Computed values

amorphous SiO2 with 4.1 OH per nm², reaction [C4H7O2]* + Ru(tmm)(CO)3 → [C4H7O2]Ru(tmm)(CO)2* + CO (Ru(tmm)(CO)3 = tricarbonyl(trimethylenemethane)ruthenium) at a full inhibitor layer of butanoic acid (bound by nPrCOOH + OH* → C4H7O2* + H2O; 3.4 per nm²), less one molecule per cell,, 1.45 nm² cell, gas at 10 Pa
functional: transition-state theory on HSE06-D3(BJ)//r²SCAN+rVV10
remark: not checked against measurements; an unconfirmed saddle; one patch of a glass that a learned potential made; the slab has a lower form; with estimated vibrations
log10(k/s⁻¹) from the adsorbed state at 250 °C: -4.2